Calculated properties

compound	symmetry	system	theory	remark	result	experiment
cubic Ni2TiZr3	Fd-3m, No. 227	-	r2SCAN	-	density ρ 6.96 g cm⁻³; E_compound − E_competing phases 58 meV per atom; E_coh 5.43 eV atom⁻¹; N(EF) 1.28 per eV per atom	-
cubic O12Po4Rb3	Im-3m, No. 229	-	r2SCAN	-	logarithmic moment ω_log of the Eliashberg spectral function at the r2SCAN level 40.8 meV; defect-free London length λL with the r2SCAN functional 66 nm; ξ0 (clean limit, r2SCAN) 53 nm; superconducting gap variation over the Fermi surface (r2SCAN) 15 %; twice the first moment of the Eliashberg function α²F(ω) in r2SCAN 1425 meV²	-
tetragonal K2MnO7V2	P-42_1m, No. 113	temperature: 300	r²SCAN+rVV10	without scattering by spins	LTC in the direction of easiest heat flow at 300 K from the phonon Boltzmann equation at the r2SCAN level 1.09 W/m-K; r2SCAN-BTE orientationally averaged lattice thermal conductivity at 300 K in the isotopically pure limit 0.92 W/m-K; κL along a at 300 K (BTE, r2SCAN) 1.09 W/m-K; κL along b at 300 K (r2SCAN, phonon BTE) 1.09 W/m-K; phonon thermal conductivity along the c axis at 300 K from r2SCAN Boltzmann transport calculations 0.57 W/m-K	-
CaO2	Cmce	-	HSE06	-	computed direct gap Eg^dir 5.21 eV	-
MoO3	R3	(10-11) surface	r2SCAN	-	specific surface energy 0.43 J m-2	-
cubic HfN4Sc3	Pm-3m, No. 221	-	r2SCAN	-	r2SCAN resistivity of a square wire of width 8 nm at 300 K 25.1 μΩ cm	-
monoclinic Ca2O7Ta2	P2_1, No. 4	temperature: 300	Boltzmann equation in r²SCAN	-	average κL (r2SCAN, 300 K) 2.4 W/m-K; smallest principal value of the lattice thermal conductivity tensor at 300 K from the Boltzmann transport equation with r²SCAN 1.70 W/m-K; highest-to-lowest directional ratio of lattice thermal conductivity κl at 300 K obtained by solving the BTE with r2SCAN force constants 1.81; mean relative phonon linewidth at 300 K (r2SCAN) 2.7 %; relative coherence contribution to the lattice thermal conductivity at 300 K (BTE, r2SCAN) 28.80 %	-
triclinic MgO5Si2	P-1, No. 2	-	r2SCAN	-	static dielectric constant κ 4.5	-
CuAu-ordered AlAs2Ga	-	temperature: 300	r2SCAN	-	LTC in the direction of easiest heat flow at 300 K from the phonon Boltzmann equation at the r2SCAN level 45.70 W/m-K; r2SCAN-BTE orientationally averaged lattice thermal conductivity at 300 K in the isotopically pure limit 44.28 W/m-K; relative weight of four-phonon processes in the scattering of heat-conducting phonons at 300 K (r2SCAN Boltzmann transport) 10.0 %; phonon mean free path at 50% cumulative lattice thermal conductivity at 300 K (BTE, r2SCAN) 245.3 nm; κL along a at 300 K (BTE, r2SCAN) 45.70 W/m-K; κL along b at 300 K (r2SCAN, phonon BTE) 45.70 W/m-K	Al0.5Ga0.5As (alloy, F-43m): thermal conductivity 11 W/(m K) (alloy)
monoclinic Ge4O18Si5	C2, No. 5	-	r2SCAN	without LO-TO splitting	highest Γ-point phonon frequency 1209 1/cm	-
cubic Ba2NiO6W	Fm-3m, No. 225	-	r²SCAN+U	-	shear elastic modulus 77 GPa; tensile modulus 196 GPa	-
rhombohedral AsBi2Sb(10-14)	R3m, No. 160	-	r²SCAN+rVV10	-	specific surface energy 0.46 J m-2	-